First-principles data

| Compound | Symmetry | Method | Fe orbital magnetic moment (spin quantization axis along [1 0.93 0.61]) [μ_B] | Fe orbital magnetic moment (spin quantization axis along [−0.29 −0.27 1]) [μ_B] |
|---|---|---|---|---|
| SnFeMn2O6 | P1, triclinic | r²SCAN + SOC | 0.022 | 0.023 |